Q: What does r²SCAN give for MgHg3Se4 (Pm-3m) (remark: doubtful: the cell and its end members may not have kept one structure)?
A: The alloy formation enthalpy from the Fm-3m parent compounds MgSe and HgSe is 24.99 meV/atom.